[Stillinger-Weber (force field)] CdHgTe3Zn [#8], ordered, space group Cm, 57% unlike pairs: volume = 31.9 Å³ per atom
[DFT (r2SCAN)] Ge2BiSbTe5 [P1], P1 order with 56% unlike pairs: energy relative to the Cm order = -0.817 meV/atom